[r2SCAN+SOC] Ca3Pd2As4 (space group C2/m), neutral Ca-on-Pd antisite, 36-atom cell: density of states within about 0.4 eV of the Fermi level = 0.256 states/eV per atom
[DFT-PBEsol] Ti3Mn8Al (space group P3m1, No. 156): density of states within about 0.4 eV of the Fermi level = 1.133 states/eV per atom
[r2SCAN+SOC] YPd7 (space group Fm-3m, No. 225), neutral yttrium vacancy, supercell of 32 atoms (remark: doubtful): density of states within about 0.4 eV of the Fermi level = 1.126 states/eV per atom
[DFT-PBEsol] RuPtRh4Co2Al8 (space group P2/m, No. 10): density of states within about 0.4 eV of the Fermi level = 0.381 states/eV per atom
[DFT (LDA)] SrCa3Au8Al4 (space group Imm2): density of states within about 0.4 eV of the Fermi level = 0.415 states/eV per atom
[DFT (LDA)] BaMg2PtAu (space group I4mm, No. 107): density of states within about 0.4 eV of the Fermi level = 0.404 states/eV per atom
[DFT (r2SCAN)] Nb6Mo5Mn (space group Immm, No. 71), neutral molybdenum vacancy (site 3 of 3), supercell of 24 atoms: density of states within about 0.4 eV of the Fermi level = 0.757 states/eV per atom
[DFT (r2SCAN)] β1-Cu3Al (space group Fm-3m), Hf substituting for Al, 1 in 8: density of states within about 0.4 eV of the Fermi level = 0.308 states/eV per atom
[hybrid DFT (HSE06)] WC-type NbN, molybdenum atom occupying a niobium lattice site, dopant: Mo, 12.5%: density of states within about 0.4 eV of the Fermi level = 0.123 states/eV per atom
[DFT-PBEsol] Ti2Pd2Ni2InAl (space group P-4m2), neutral Ti vacancy (8-fold site), 32-atom cell: density of states within about 0.4 eV of the Fermi level = 0.741 states/eV per atom
[hybrid DFT (HSE06)] LaSc5Al4 (space group P4/mmm, No. 123), strontium atom occupying a lanthanum lattice site, site fraction 1/4: density of states within about 0.4 eV of the Fermi level = 0.480 states/eV per atom
[hybrid DFT (HSE06)] RhCoCu2Al6 (space group P3m1, No. 156), neutral antisite cobalt on the aluminum sublattice (next to 6 Al, 4 Cu and 1 Rh), supercell of 30 atoms (remark: doubtful: the cells may be in different spin or electronic states, so their differences needn't come from the stated change): density of states within about 0.4 eV of the Fermi level = 0.262 states/eV per atom